Computed values

Ca₅Ga₂As₆ (space group Pbam) by r²SCAN -> bulk modulus B0 54 GPa
Sc₃AlSi₂ (space group Immm) by r²SCAN -> bulk modulus B0 97 GPa
TiTc₂Sb (space group Fm-3m) by r2SCAN+rVV10 -> bulk modulus B0 233 GPa
Ba2V3O9 (space group P21) by r²SCAN -> bulk modulus B0 54 GPa
AgHg2BS4 (space group Pmn21) by r2SCAN+rVV10 -> bulk modulus B0 71 GPa
BiSc3Te2 (space group Immm) by r²SCAN -> bulk modulus B0 65 GPa
CaPd2Al (space group P63/mmc) by r²SCAN -> bulk modulus B0 65 GPa
Pd₄Al (space group P2₁3) by r²SCAN -> bulk modulus B0 177 GPa